Simulation summary

## a-SiO2 slab with 4.1 surface OH per nm², inhibitor layer of methanesulfonic acid (bound by MeSO3H + OH* → CH3SO3* + H2O), cell footprint 1.45 nm²
optB88-vdW//r2SCAN+rVV10 results
remark: r2SCAN+rVV10 missed its lab check on layers' densities and losses; one patch of a glass that a learned potential made; the slab has a lower form
saturation uptake per unit area, until sites run out or further molecules gain over 0.7 eV less than the first: 3.4 molecules per nm²

## clean (110) facet of Mo, inhibitor layer of pinacolborane (bound by HBpin → BC6H12O2* + ½ H2), cell footprint 1.54 nm²
optB88-vdW//r2SCAN+rVV10 results
remark: r2SCAN+rVV10 missed its lab check on layers' densities and losses; this form may be reached only by further steps
saturation uptake per unit area, until sites run out or further molecules gain over 1.8 eV less than the first: 2.6 molecules per nm²